DFT results

1. NpAg4O5 in I4/m, no. 87: SevenNet-0 (machine-learned potential) mean atomic volume 15.4 Å³ per atom